Calculated properties

In7As5Sb2 (Immm), neutral In vacancy (site 2 of 4), 28-atom cell, from the pure elements by DFT-r2SCAN => E<sub>f</sub> 1.84 eV